## Si(110), with one H on each top Si atom versus amorphous SiO2 with 4.1 OH per nm², initial uptake of PH3 with no inhibitor, precursor at 10 Pa
transition-state theory on HSE06-D3(BJ)//r²SCAN+rVV10 (no better than guessing on published processes) results
remark: r2SCAN+rVV10 missed its lab check on sticking probabilities; first steps on ideal surfaces, not a film's selectivity; one patch of a glass that a learned potential made; the limits are for a further step that takes 1 s or no time; the slab has a lower form; this approach missed its lab check on selectivity
lower limit of log10 of the uptake rate on H-terminated Si(110) over that on SiO2 (400 °C): 0.0
lower limit of log10 of the uptake rate on H-terminated Si(110) over that on SiO2 (500 °C): 0.0
lower limit of log10 of the uptake rate on H-terminated Si(110) over that on SiO2 (600 °C): 0.1
upper limit of log10 of the uptake rate on H-terminated Si(110) over that on SiO2 (400 °C): 6.2
upper limit of log10 of the uptake rate on H-terminated Si(110) over that on SiO2 (500 °C): 6.6
upper limit of log10 of the uptake rate on H-terminated Si(110) over that on SiO2 (600 °C): 6.0